| formula | space group | case | method | distance between Ce and its nearest neighbor N in the -2 charge state [angstrom] | off-center displacement of Ce (charge state -2) [angstrom] |
|---|---|---|---|---|---|
| beta-Si3N4 | P63/m | Ce on Si's site | HSE06 | 2.29 | 2.30 |